Computed values

In0.3125Al0.6875N/Al0.375Ga0.625N on ZnO(0001) by HSE06+SOC (remark: this method failed a lab check: barrier for holes) => valence band offset Ev(In₀.₃₁₂₅Al₀.₆₈₇₅N) − Ev(Al₀.₃₇₅Ga₀.₆₂₅N) -0.080 eV